Q: What does optB88-vdW//rev-vdW-DF2 give for the reaction COH* → OH* + C* on Ir(211) (remark: the same calculation in rev-vdW-DF2 missed its lab check)?
A: The activation barrier relative to the adsorbed reactant is 1.37 eV.